{"compound": "ferroelectric orthorhombic (Pca2_1) Hf0.5Zr0.5O2(111) sandwiched between short-circuited Ir(111) electrodes", "system": "6 cation planes thick, ordered alloy, fcc Ir strained to fit the film, abrupt single-domain model, polarization counted from cubic fluorite, with 1/2 N added for each outermost cation at its top interface, polarized away from the top interface", "method": "RPBE on r2SCAN+rVV10 geometries", "remark": "not checked against measurements; includes any change in the interface's reconstruction", "energy relative to the stoichiometric interface (N2 reference at 0 K, uncorrected) [eV per N added]": 0.58}
{"compound": "amorphous In-Ga oxide (In:Ga = 1:1)", "system": "O atom (bonded to 2 In and 1 Ga; 3.12 Å from the defect) at an O vacancy holding one H (charge +1; as H on metal; the missing O was bonded to 3 In and 1 Ga; nearest metals In at 2.5 Å, In at 2.5 Å, In at 2.7 Å, Ga at 2.7 Å and In at 3.0 Å)", "method": "DFT-r2SCAN", "remark": "not checked against measurements; a learned potential made the glass; includes a lasting rearrangement of the glass; without the cell's charged background, about 0.2 eV higher per unit of positive charge; with the core hole its sign may differ", "initial-state O 1s core-level binding energy shift relative to the O average in the defect-free film [eV]": -0.20, "defect-induced initial-state shift in the O 1s binding energy of the same atom [eV]": 0.06}